Formula & Space group & Case & Method & net unpaired spin on all boron atoms combined [electrons] & net unpaired spin on all magnesium atoms combined [electrons] & net unpaired spin on all nitrogen atoms combined [electrons] \\
\hline
h-BN & P63/mmc & Mg on B's site, at the measured lattice, charge 0, spin 1/2, about C1 symmetry & DD-PBE0 on HSE06 geometries & 0.02 & 0.00 & 0.98 \\